Relaxed structures from a DFT study of atomic H adsorbed on Al-terminated θ-CuAl2(001) precovered with 2.2 hfac per nm²

They can include metastable forms and reference structures, such as a clean host or a free molecule. Learned potentials proposed many of the starting structures, and made any amorphous part.

A slab (Al80C20Cu30F24H5O8), relaxed in rev-vdW-DF2 with the first 60 atoms held:
167
Lattice="13.5152 0 0 0 13.5152 0 0 0 25" pbc="T T F"
Al 2.275 0.068 6
Al 5.474 0.428 6
Al 13.447 2.275 6
Al 3.131 2.635 6
Al 7.681 2.771 6
Al 10.88 3.131 6
Al 5.338 4.978 6
Al 8.537 5.338 6
Al 13.087 5.474 6
Al 2.771 5.834 6
Al 10.744 7.681 6
Al 0.428 8.041 6
Al 4.978 8.177 6
Al 8.177 8.537 6
Al 2.635 10.384 6
Al 5.834 10.744 6
Al 10.384 10.88 6
Al 0.068 11.24 6
Al 8.041 13.087 6
Al 11.24 13.447 6
Cu 0 0 7.218
Cu 9.461 1.352 7.218
Cu 5.406 2.703 7.218
Cu 1.352 4.055 7.218
Cu 10.812 5.406 7.218
Cu 6.758 6.758 7.218
Cu 2.703 8.109 7.218
Cu 12.164 9.461 7.218
Cu 8.109 10.812 7.218
Cu 4.055 12.164 7.218
Al 3.987 0.924 8.435
Al 7.186 1.284 8.435
Al 11.736 1.419 8.435
Al 1.419 1.779 8.435
Al 9.393 3.627 8.435
Al 12.591 3.987 8.435
Al 3.627 4.122 8.435
Al 6.826 4.482 8.435
Al 1.284 6.33 8.435
Al 4.482 6.69 8.435
Al 9.033 6.826 8.435
Al 12.232 7.186 8.435
Al 6.69 9.033 8.435
Al 9.889 9.393 8.435
Al 0.924 9.529 8.435
Al 4.122 9.889 8.435
Al 12.096 11.736 8.435
Al 1.779 12.096 8.435
Al 6.33 12.232 8.435
Al 9.529 12.591 8.435
Cu 0 0 9.653
Cu 9.461 1.352 9.653
Cu 5.406 2.703 9.653
Cu 1.352 4.055 9.653
Cu 10.812 5.406 9.653
Cu 6.758 6.758 9.653
Cu 2.703 8.109 9.653
Cu 12.164 9.461 9.653
Cu 8.109 10.812 9.653
Cu 4.055 12.164 9.653
Al 5.319 4.999 10.723
Al 8.278 8.533 10.702
Al 2.299 0.11 10.754
Al 13.427 2.313 10.842
Al 3.135 2.635 10.813
Al 10.904 3.118 10.838
Al 8.516 5.291 10.836
Al 2.803 5.847 10.77
Al 0.422 8.011 10.837
Al 5.806 10.679 10.79
Al 10.392 10.899 10.845
Al 0.06 11.263 10.806
Al 8.05 13.106 10.804
Al 5.479 0.463 10.879
Al 7.665 2.708 10.95
Al 13.076 5.467 10.886
Al 10.826 7.659 10.866
Al 4.945 8.154 10.91
Al 2.654 10.402 10.88
Al 11.228 13.414 10.858
Cu 0.021 0.052 12.021
Cu 5.401 2.72 12.082
Cu 1.355 4.082 12.121
Cu 6.768 6.783 12.089
Cu 12.175 9.466 12.141
Cu 8.097 10.87 12.094
Cu 4.051 12.204 12.144
Cu 9.473 1.357 12.202
Cu 10.84 5.427 12.204
Cu 2.722 8.191 12.18
Al 9.077 7.149 12.95
Al 1.594 1.747 13.017
Al 3.696 4.308 12.978
Al 1.339 6.408 13.039
Al 6.731 9.053 12.987
Al 0.909 9.759 13.045
Al 6.311 12.335 12.974
Al 9.304 3.716 13.051
Al 1.752 12.27 13.126
Al 11.742 1.242 13.177
Al 6.5 4.633 13.165
Al 4.053 0.937 13.329
Al 9.942 9.709 13.277
Al 12.725 4.189 13.389
Al 4.534 6.801 13.39
Al 3.922 10.128 13.426
Al 12.178 11.762 13.38
Al 11.912 7.419 13.522
Al 8.82 12.861 13.525
Al 6.981 1.411 13.582
H 12.166 2.668 14.039
O 7.882 4.042 14.284
O 13.479 6.647 14.287
O 5.399 9.287 14.291
O 10.706 11.056 14.426
O 12.072 13.389 14.496
O 5.203 1.14 14.835
C 7.44 2.82 15.037
C 13.191 5.393 15.047
C 4.928 8.069 15.025
O 3.036 10.412 14.968
O 11.021 7.487 15.091
F 2.078 5.415 15.197
C 9.764 11.935 15.18
F 7.246 7.589 15.279
F 8.456 9.927 15.331
F 9.794 2.606 15.457
C 5.19 2.152 15.728
C 6.187 3.06 15.811
C 2.936 9.396 15.842
C 11.618 13.417 15.801
C 0.908 5.13 15.906
C 3.736 8.313 15.879
C 8.541 2.521 16.04
C 12.053 5.517 15.984
C 11.139 6.503 15.998
C 6.058 7.652 15.951
F 0.569 9.393 16.005
C 8.856 11.043 16.026
F 2.878 1.757 16.142
C 10.501 12.784 16.146
F 0.986 3.848 16.293
F 7.741 11.71 16.4
F 8.403 1.259 16.517
F 12.556 1.977 16.464
F 5.815 6.418 16.465
H 6.147 3.846 16.57
F 8.882 6.048 16.564
H 3.528 7.537 16.617
F 0.267 0.187 16.686
C 4.045 2.133 16.725
C 1.734 9.536 16.744
C 12.507 0.644 16.757
H 12.009 4.755 16.764
F 0.991 5.899 17.011
F 6.263 8.49 16.992
F 8.587 3.342 17.109
C 10.063 6.521 17.062
F 9.438 10.571 17.149
H 10.154 12.845 17.176
F 3.855 3.342 17.296
F 1.669 10.763 17.304
F 9.828 7.774 17.508
F 4.299 1.241 17.711
F 1.688 8.618 17.724
F 12.084 0.529 18.03
F 10.375 5.749 18.128

A slab (Al80C20Cu30F24H5O8), relaxed in rev-vdW-DF2 with the first 60 atoms held:
167
Lattice="13.5152 0 0 0 13.5152 0 0 0 25" pbc="T T F"
Al 2.275 0.068 6
Al 5.474 0.428 6
Al 13.447 2.275 6
Al 3.131 2.635 6
Al 7.681 2.771 6
Al 10.88 3.131 6
Al 5.338 4.978 6
Al 8.537 5.338 6
Al 13.087 5.474 6
Al 2.771 5.834 6
Al 10.744 7.681 6
Al 0.428 8.041 6
Al 4.978 8.177 6
Al 8.177 8.537 6
Al 2.635 10.384 6
Al 5.834 10.744 6
Al 10.384 10.88 6
Al 0.068 11.24 6
Al 8.041 13.087 6
Al 11.24 13.447 6
Cu 0 0 7.218
Cu 9.461 1.352 7.218
Cu 5.406 2.703 7.218
Cu 1.352 4.055 7.218
Cu 10.812 5.406 7.218
Cu 6.758 6.758 7.218
Cu 2.703 8.109 7.218
Cu 12.164 9.461 7.218
Cu 8.109 10.812 7.218
Cu 4.055 12.164 7.218
Al 3.987 0.924 8.435
Al 7.186 1.284 8.435
Al 11.736 1.419 8.435
Al 1.419 1.779 8.435
Al 9.393 3.627 8.435
Al 12.591 3.987 8.435
Al 3.627 4.122 8.435
Al 6.826 4.482 8.435
Al 1.284 6.33 8.435
Al 4.482 6.69 8.435
Al 9.033 6.826 8.435
Al 12.232 7.186 8.435
Al 6.69 9.033 8.435
Al 9.889 9.393 8.435
Al 0.924 9.529 8.435
Al 4.122 9.889 8.435
Al 12.096 11.736 8.435
Al 1.779 12.096 8.435
Al 6.33 12.232 8.435
Al 9.529 12.591 8.435
Cu 0 0 9.653
Cu 9.461 1.352 9.653
Cu 5.406 2.703 9.653
Cu 1.352 4.055 9.653
Cu 10.812 5.406 9.653
Cu 6.758 6.758 9.653
Cu 2.703 8.109 9.653
Cu 12.164 9.461 9.653
Cu 8.109 10.812 9.653
Cu 4.055 12.164 9.653
Al 13.426 2.324 10.746
Al 2.858 5.822 10.704
Al 11.205 13.366 10.745
Al 3.15 2.601 10.822
Al 10.921 3.156 10.758
Al 8.52 5.293 10.801
Al 8.233 8.522 10.768
Al 5.791 10.726 10.845
Al 10.382 10.862 10.816
Al 0.105 11.244 10.791
Al 7.993 13.121 10.764
Al 2.291 0.052 10.867
Al 5.433 0.459 10.887
Al 7.658 2.75 10.911
Al 5.405 4.964 10.875
Al 13.118 5.511 10.869
Al 10.825 7.673 10.882
Al 0.448 8.042 10.882
Al 4.971 8.169 10.905
Al 2.649 10.4 10.864
Cu 13.507 0.051 12.06
Cu 9.487 1.397 12.082
Cu 1.385 4.077 12.108
Cu 2.718 8.166 12.102
Cu 8.067 10.826 12.116
Cu 5.439 2.71 12.181
Cu 10.903 5.437 12.168
Cu 6.749 6.755 12.172
Cu 12.207 9.464 12.163
Cu 4.064 12.222 12.169
Al 11.771 1.517 12.847
Al 1.496 1.807 12.949
Al 9.377 3.724 12.963
Al 3.697 4.354 12.989
Al 9.074 6.959 12.994
Al 6.46 12.452 13.028
Al 1.537 6.339 13.118
Al 6.653 9.089 13.082
Al 9.859 9.47 13.105
Al 12.078 11.785 13.099
Al 9.54 12.62 13.088
Al 0.963 9.752 13.151
Al 1.699 12.304 13.307
Al 7.392 1.382 13.434
Al 12.764 4.237 13.351
Al 4.495 6.875 13.413
Al 12.089 7.387 13.447
Al 3.751 10.137 13.381
Al 4.331 0.949 13.471
Al 6.535 4.643 13.473
H 12.224 2.716 13.967
O 2.631 1.193 14.295
O 8.085 3.929 14.295
O 0.095 6.606 14.301
O 5.191 9.416 14.286
O 2.453 9.885 14.722
O 5.137 0.407 14.989
O 5.507 4.607 14.964
C 13.209 5.37 15.043
O 11.148 7.548 14.975
C 2.155 13.473 14.993
C 7.816 2.672 15.058
C 4.901 8.17 15.063
F 10.216 2.657 15.195
F 7.281 8.276 15.198
F 0.128 1.218 15.256
F 2.068 5.214 15.294
C 2.642 9.04 15.78
C 4.503 13.097 15.841
C 0.984 0.346 15.889
C 9.057 2.375 15.895
C 5.699 3.701 15.946
C 0.859 4.985 15.94
C 12.038 5.546 15.931
C 11.16 6.562 15.886
C 3.715 8.251 15.944
C 3.181 12.847 15.859
C 6.694 2.804 16.007
C 6.12 8.034 15.962
F 8.855 6.149 16.148
F 6.442 11.76 16.074
F 9.108 1.069 16.241
F 0.309 8.934 16.182
F 0.256 12.764 16.218
F 0.803 3.682 16.267
F 3.474 3.07 16.418
F 6.239 6.829 16.514
H 2.798 12.137 16.592
H 11.915 4.781 16.7
H 6.69 2.088 16.828
C 9.973 6.599 16.814
H 3.739 7.597 16.819
C 1.524 9.127 16.785
C 5.46 12.412 16.783
F 1.336 0.952 17.042
F 9.156 3.096 17.032
C 4.583 3.663 16.959
F 6.173 8.949 16.951
F 0.943 5.687 17.088
F 9.693 7.853 17.232
F 4.204 4.907 17.349
F 1.468 10.366 17.347
F 4.864 11.505 17.578
F 6.106 13.303 17.579
F 1.642 8.235 17.779
F 10.122 5.816 17.899
F 4.902 2.962 18.065

A slab (Al80C20Cu30F24H4O8), relaxed in rev-vdW-DF2 with the first 60 atoms held:
166
Lattice="13.5152 0 0 0 13.5152 0 0 0 25" pbc="T T F"
Al 2.275 0.068 6
Al 5.474 0.428 6
Al 13.447 2.275 6
Al 3.131 2.635 6
Al 7.681 2.771 6
Al 10.88 3.131 6
Al 5.338 4.978 6
Al 8.537 5.338 6
Al 13.087 5.474 6
Al 2.771 5.834 6
Al 10.744 7.681 6
Al 0.428 8.041 6
Al 4.978 8.177 6
Al 8.177 8.537 6
Al 2.635 10.384 6
Al 5.834 10.744 6
Al 10.384 10.88 6
Al 0.068 11.24 6
Al 8.041 13.087 6
Al 11.24 13.447 6
Cu 0 0 7.218
Cu 9.461 1.352 7.218
Cu 5.406 2.703 7.218
Cu 1.352 4.055 7.218
Cu 10.812 5.406 7.218
Cu 6.758 6.758 7.218
Cu 2.703 8.109 7.218
Cu 12.164 9.461 7.218
Cu 8.109 10.812 7.218
Cu 4.055 12.164 7.218
Al 3.987 0.924 8.435
Al 7.186 1.284 8.435
Al 11.736 1.419 8.435
Al 1.419 1.779 8.435
Al 9.393 3.627 8.435
Al 12.591 3.987 8.435
Al 3.627 4.122 8.435
Al 6.826 4.482 8.435
Al 1.284 6.33 8.435
Al 4.482 6.69 8.435
Al 9.033 6.826 8.435
Al 12.232 7.186 8.435
Al 6.69 9.033 8.435
Al 9.889 9.393 8.435
Al 0.924 9.529 8.435
Al 4.122 9.889 8.435
Al 12.096 11.736 8.435
Al 1.779 12.096 8.435
Al 6.33 12.232 8.435
Al 9.529 12.591 8.435
Cu 0 0 9.653
Cu 9.461 1.352 9.653
Cu 5.406 2.703 9.653
Cu 1.352 4.055 9.653
Cu 10.812 5.406 9.653
Cu 6.758 6.758 9.653
Cu 2.703 8.109 9.653
Cu 12.164 9.461 9.653
Cu 8.109 10.812 9.653
Cu 4.055 12.164 9.653
Al 13.43 2.32 10.715
Al 10.917 3.152 10.728
Al 2.855 5.823 10.713
Al 3.141 2.601 10.847
Al 8.534 5.282 10.832
Al 8.237 8.524 10.766
Al 5.783 10.73 10.846
Al 10.394 10.898 10.8
Al 0.097 11.248 10.792
Al 7.998 13.126 10.768
Al 11.227 13.432 10.825
Al 2.276 0.066 10.888
Al 5.429 0.467 10.889
Al 7.676 2.748 10.934
Al 5.414 4.966 10.872
Al 13.111 5.484 10.912
Al 10.822 7.676 10.877
Al 0.443 8.029 10.878
Al 4.968 8.166 10.908
Al 2.643 10.4 10.864
Cu 13.483 0.056 12.063
Cu 9.511 1.385 12.089
Cu 1.409 4.086 12.102
Cu 2.712 8.159 12.11
Cu 8.057 10.834 12.109
Cu 5.457 2.715 12.185
Cu 10.891 5.45 12.156
Cu 6.761 6.757 12.17
Cu 12.206 9.454 12.161
Cu 4.043 12.239 12.174
Al 11.83 1.676 12.925
Al 3.722 4.359 12.993
Al 9.081 6.976 13.007
Al 6.441 12.464 13.027
Al 1.317 1.863 13.052
Al 9.553 3.658 13.063
Al 1.504 6.333 13.122
Al 6.639 9.096 13.062
Al 9.859 9.496 13.094
Al 0.959 9.756 13.148
Al 12.088 11.768 13.111
Al 9.542 12.606 13.093
Al 1.668 12.321 13.32
Al 4.243 1 13.448
Al 7.408 1.375 13.444
Al 12.728 4.102 13.389
Al 6.645 4.625 13.443
Al 4.508 6.87 13.426
Al 12.061 7.37 13.449
Al 3.748 10.147 13.378
O 2.547 1.223 14.306
O 8.18 3.894 14.307
O 0.053 6.584 14.296
O 5.189 9.421 14.279
O 2.451 9.899 14.717
O 5.62 4.662 14.936
O 5.083 0.476 14.956
C 13.181 5.342 15.03
O 11.095 7.501 14.968
C 2.112 13.491 15.008
C 7.859 2.652 15.073
C 4.903 8.181 15.065
F 7.282 8.27 15.216
F 0.064 1.194 15.319
F 10.258 2.571 15.261
F 2.042 5.25 15.284
C 2.638 9.05 15.773
C 4.479 13.15 15.814
C 0.952 0.335 15.932
C 9.072 2.316 15.937
C 5.758 3.747 15.918
C 0.838 4.983 15.93
C 12.009 5.507 15.92
C 11.123 6.517 15.881
C 3.712 8.262 15.938
C 3.163 12.879 15.853
C 6.724 2.82 15.999
C 6.117 8.064 15.974
F 6.432 11.825 16.008
F 8.818 6.114 16.176
F 0.304 8.945 16.165
F 9.082 1.009 16.277
F 3.515 3.129 16.305
F 0.822 3.678 16.253
F 0.255 12.742 16.275
F 6.221 6.877 16.57
H 2.804 12.157 16.587
H 11.897 4.744 16.692
C 5.459 12.471 16.737
H 6.676 2.099 16.815
C 9.948 6.554 16.826
H 3.732 7.608 16.813
C 1.517 9.129 16.775
C 4.607 3.718 16.89
F 6.166 9.012 16.933
F 1.32 0.951 17.075
F 9.167 3.031 17.077
F 0.904 5.682 17.081
F 4.216 4.962 17.266
F 9.684 7.808 17.255
F 1.462 10.362 17.349
F 4.884 11.559 17.541
F 6.115 13.364 17.522
F 1.63 8.227 17.76
F 10.112 5.764 17.905
F 4.879 3.014 18.007
